DFT results

Calculations on Hf substituting for Zn (Hf_Zn) in kesterite-type ZnCu2GeTe4 (1 in 4) with hybrid DFT (HSE06) (remark: doubtful) yield a total magnetic moment per cell of 0.250 μB and a largest local magnetic moment (spin contribution) of 0.084 μB.
Calculations on Cu substituting for Be in SrBeF4 (P21/c) (1 in 8) with TASK yield a total magnetic moment per cell of 0.996 μB and a largest local magnetic moment (spin contribution) of 0.772 μB.